Calculated properties

With HSE06, we obtain for monoclinic Lu2Sc2N2S3 [C2/m] a total magnetic moment per atom of 0.0 Bohr magnetons per atom.